Computed values

When the (11-22) facet of HfZr$_2$ in P6/mmm is calculated with r²SCAN, the specific surface energy is 1.9 J/m2.
When Hf$_3$Os$_2$AuHg in Cmmm is calculated with revTPSS, the crystallographic density D$_x$ is 17.39 g/cm³ and the electronic density of states at the Fermi level N(E$_F$) is 0.40 per eV per atom.